crystal; space group; case; method; remark; result
tetragonal Ru3Ta2Ti; P4/mmm; -; PET-OMAD-S (machine-learned potential); -; lowest optical-branch frequency at the BZ center (negative for an imaginary mode) 79.25 cm⁻¹
cubic ZnIrLaY; F-43m; -; DFT-HSE06; -; lowest optical-branch frequency at the BZ center (negative for an imaginary mode) 57.58 cm⁻¹
tetragonal Hf2Ge; I4/mcm; -; DFT-r2SCAN; -; lowest optical-branch frequency at the BZ center (negative for an imaginary mode) 93.21 cm⁻¹
orthorhombic VTi2Si2Ge; Cmmm; -; DFT-r2SCAN; -; lowest optical-branch frequency at the BZ center (negative for an imaginary mode) 61.54 cm⁻¹
cubic TiNH; F-43m; -; DFT-HSE06; -; lowest optical-branch frequency at the BZ center (negative for an imaginary mode) 86.55 cm⁻¹
K2HgSiSe4; I-42m; -1.2% uniaxial strain along [001]; DFT-r2SCAN; -; "lowest optical-branch frequency at the BZ center (negative for an imaginary mode) 33.57 cm⁻¹; direction-averaged optical dielectric constant 5.199; isotropically averaged refractive index n(λ → ∞) 2.280; refractive index difference ne − no 0.434"
RbNbO3; R3m; -; DFT-PBEsol; -; "lowest optical-branch frequency at the BZ center (negative for an imaginary mode) 161.1 cm⁻¹; direction-averaged optical dielectric constant 5.377; isotropically averaged refractive index n(λ → ∞) 2.319; refractive index difference ne − no -0.123"
cubic GaMo6Sb; Pm-3; -; PET-OMat-S (machine-learned potential); -; lowest optical-branch frequency at the BZ center (negative for an imaginary mode) 123.5 cm⁻¹
RbSrAs; P4/nmm; -; PET-OMat-S (machine-learned potential); -; lowest optical-branch frequency at the BZ center (negative for an imaginary mode) 28.16 cm⁻¹
SnGe4; R3m; -; PET-OMat-S (machine-learned potential); "metallic, and in good metals electrons carry most of the heat; the lattice part leaves out scattering by electrons, so may be too high"; "lowest optical-branch frequency at the BZ center (negative for an imaginary mode) 34.93 cm⁻¹; orientation-averaged phonon thermal conductivity at room temperature 17.21 W/m·K; lattice contribution to the thermal conductivity normal to the c axis at room temperature 19.80 W/m·K; lattice thermal conductivity κL along c at room temperature 12.02 W/m·K; isotropic average of the lattice thermal conductivity tensor at room temperature in the absence of isotopic disorder 18.56 W/m·K"
AlSeI; C2/m; -; DFT (LDA); -; lowest optical-branch frequency at the BZ center (negative for an imaginary mode) 30.04 cm⁻¹
monoclinic Pb4GeSn3; P2; -; DFT-HSE06; -; lowest optical-branch frequency at the BZ center (negative for an imaginary mode) 10.74 cm⁻¹
Cs2ScInI4Br2; P-1; -; DFT-r2SCAN; -; "lowest optical-branch frequency at the BZ center (negative for an imaginary mode) 15.96 cm⁻¹; direction-averaged optical dielectric constant 4.102; isotropically averaged refractive index n(λ → ∞) 2.025"
tetragonal In2CdSe4; I-42m; -; DFT-PBEsol; -; lowest optical-branch frequency at the BZ center (negative for an imaginary mode) 55.26 cm⁻¹
monoclinic Zn2Rb2OSe2; C2/m; +2% uniaxial deformation along [100]; r2SCAN+D3(BJ); -; "lowest optical-branch frequency at the BZ center (negative for an imaginary mode) 72.96 cm⁻¹; direction-averaged optical dielectric constant 4.399; isotropically averaged refractive index n(λ → ∞) 2.098"
hexagonal AgTi3N2; P63/mmc; -; DFT-PBEsol; -; "lowest optical-branch frequency at the BZ center (negative for an imaginary mode) 44.18 cm⁻¹; phonon-induced electrical resistivity parallel to the basal plane at room temperature 43.49 micro-ohm cm; phonon-limited resistivity along the c axis at room temperature 31.70 micro-ohm cm; electron-phonon coupling constant λ 0.534; conduction-electron mean free path at room temperature 3.818 nm"